Simulation summary

compound; space group; method; remark; formation enthalpy [eV atom⁻¹]
Mg5STe5Zn; P3m1, no. 156; r2SCAN-L; doubtful: it includes the strain energy of another functional's geometry; -0.99
Ag3Cu4Rh; I4/mmm, no. 139; MACE-MPA-0 (machine-learned potential); -; 0.10
Zr2Zn3Al3; Pmmm; LDA; doubtful: it includes the strain energy of another functional's geometry; -0.46
Ag3FO4S; P-43m, no. 215; SevenNet-l3i5 (machine-learned potential); -; -0.90
Pb2Si13Sn; P-42m, no. 111; MACE-MPA-0 (machine-learned potential); -; 0.20
Ir2LiNaO6; R3, no. 146; LAK; doubtful: it includes the strain energy of another functional's geometry; -1.24
V2Mo3; R-3m; r2SCAN+SOC; doubtful: it includes the strain energy of another functional's geometry; -0.14
MgO4Sn3; P4mm, no. 99; rev-vdW-DF2; -; -1.69
Ca2O4Ti; I4/mmm, no. 139; LDA; doubtful: it includes the strain energy of another functional's geometry; -3.42
LiO6Pb2Ti; R3, no. 146; AM05; doubtful: it includes the strain energy of another functional's geometry; -1.77
AuPdZn2; P4/mmm, no. 123; PBEsol; -; -0.39
GaZn2Zr; P63/mmc, no. 194; r2SCAN; -; -0.18
AsIn3S3; P21/m, no. 11; PBEsol; -; -0.37
MgHg8; I4/mmm; PET-OMAD-S (machine-learned potential); doubtful: it relaxed to a cell whose proportions differ from the given one's by over 8%; -0.06
Co4FeMn3; Im-3m, no. 229; r2SCAN; -; -0.18
Na2ZnSnSSe3; Cm; HSE06; -; -0.84